{"formula": "α-cristobalite SiO₂(101) with 4.9 Q3 silanols (single Si-OH) per nm²", "case": "reaction O-H* + VO(OiPr)3 → O-VO(OiPr)2* + iPrOH (first ligand exchange), A = 1.63 nm² per surface cell", "xc": "ωB97M-V//r²SCAN+rVV10", "remark": "not checked against measurements", "adsorption energy prior to reaction, negative for binding [eV]": -1.43, "reaction energy ΔE, separated reactants → separated products [eV]": -0.67, "energy change from the separated reactants to the separated products, at the energetically preferred site found [eV]": -0.71, "reaction energy excluding product desorption (separated reactants to adsorbed products) [eV]": -0.75, "desorption energy of the gas-phase product [eV]": 0.09}
{"formula": "Si(100)-(2×1), with one H on each dimer atom", "case": "etch step (*Si)2(*SiH)SiF + H2O(g) → (*Si)(*SiH)SiF(OH) + *SiH (H2O breaking the Si-Si back bond), 1.18 nm² cell", "xc": "rev-vdW-DF2//r²SCAN+rVV10", "remark": "not checked against measurements", "pre-reaction adsorption energy, negative for a bound state [eV]": -0.30, "reaction energy relative to the separated reactants [eV]": -0.34}